Crystal & Space group & Case & Theory & Remark & E$_{vac}$ − E$_F$ [eV] \\
\hline
CaRh$_2$Al$_2$ & P4/mbm & (100) facet, 11.1 Å thick film & r2SCAN+rVV10 & - & 4.49 \\
VW$_3$CN$_3$ & P3m1 & (11-20) facet, 7.1 Å thick film & DFT (PBEsol) & - & 4.68 \\
BaRuZnP & P4/nmm & (100) facet, 5.9 Å thick film & r2SCAN+SOC & - & 3.16 \\
VIrCuGa & F-43m & (110) facet, 10.5 Å thick film & r2SCAN meta-GGA & doubtful: the cells may be in different spin or electronic states, so their differences needn't come from the stated change & 4.64 \\
Sr$_2$Ni$_2$As$_2$N & C2/m & (010) facet, 7.9 Å thick film & DFT (PBEsol) & - & 3.82 \\
Ga2SnBi2 & I4/mmm & (101) surface, 3.7 Å film & DFT (PBEsol) & - & 4.36 \\
TaCo4Al5 & P4/mmm & (110) surface, 6.0 Å film & HSE06 hybrid DFT & - & 4.56 \\
Ti$_5$MnRh$_4$ & P4/mmm & (110) facet, 4.2 Å thick film & HSE06 hybrid DFT & - & 4.18 \\